DFT results

- Ir3RhAl6 (space group P3m1), neutral Al vacancy (site 5 of 6), 30-atom cell, from the pure elements: HSE06 (remark: doubtful: it includes the strain energy of another functional's geometry) E_f 3.61 eV
- Sc5AlN6 (space group Pmmm, no. 47), neutral Al vacancy (V_Al), 48-atom cell, μ_i = μ_i(pure element): LDA (remark: doubtful: it includes the strain energy of another functional's geometry) E_f 7.47 eV
- TiAl7 (space group P2/m), neutral Al-on-Ti antisite, 32-atom cell, Ti-rich: r²SCAN E_f 0.97 eV
- HgZnSeTe (space group P3m1), neutral Hg-on-Zn antisite (next to 4 Te), 32-atom cell, from the pure elements: HSE06 (remark: doubtful: it includes the strain energy of another functional's geometry) E_f 0.82 eV